Computed values

Q: What does DFT (r2SCAN) give for Rh2TaZr (Amm2, no. 38)?
A: The mean Bader effective charge Q_B of Zr is 1.63 e, the mean Bader effective charge Q_B of Ta is 1.27 e and the mean Bader effective charge Q_B of Rh is -1.45 e.

Q: What does DFT (r2SCAN) give for Al4Cu3PtCa2 (P-4m2, no. 115)?
A: The Ca 3d contribution to N(E_F) in states per eV per Ca atom is 0.46, the Pt 5d contribution to N(E_F) in states per eV per Pt atom is 0.28, the Cu 3d contribution to N(E_F) in states per eV per Cu atom is 0.10 and the Al 3p contribution to N(E_F) in states per eV per Al atom is 0.54.